| crystal | space group | theory | enthalpy of formation [eV/atom] |
|---|---|---|---|
| La₂ZrS₅ (lanthanum zirconium sulfide) | C2/c | r2SCAN | -2.24 |